trigonal CLaLi3Se (P3m1, #156); SevenNet-0 (machine-learned potential); formation energy -0.55 eV per atom
rhombohedral In3O6Sc (R3, #146); GW (G0W0@PBEsol); calculated band gap 3.42 eV
tetragonal AsGa2Sb (P4mm, #99); PBE+D3(BJ); calculated band gap 0.00 eV; vs experiment: GaAs0.5Sb0.5 (alloy, F-43m): band gap 0.81 eV
rhombohedral AlInO3 (R-3c, #167); LAK (remark: doubtful: it includes the strain energy of another functional's geometry); formation energy -2.56 eV per atom
monoclinic PdPtSi2 (P2_1/m, #11), V_Si^0 center (site 1 of 2), 32-atom cell, μi = μi(pure element); PBE; formation energy 0.70 eV
monoclinic F6SnZr (P2/c, #13), nanosheet, 1L; PBE0@PBE; electron affinity 1.05 eV
tetragonal C2Cu2MgZr (P4/mmm, #123), V_Cu^0 center, 24-atom cell, μi = μi(pure element); LDA (remark: doubtful: it includes the strain energy of another functional's geometry); formation energy 2.09 eV
monoclinic Bi2Sb2Se3Te3 (Pm, #6), nanosheet, 1L; PBE+D4; calculated smallest direct gap 0.698 eV